DFT results

r2SCAN with semicore states gives an O atom (bonded to 2 In and 1 Ga at 1.87 to 2.10 Å) in amorphous InGaZnO4 of low density (5.53 g/cm³) (defect-free, quenched sample 4) (remark: such values missed their lab check; a learned potential made the glass) a C_Q (e²qQ/h) of ¹⁷O of 5.36 MHz.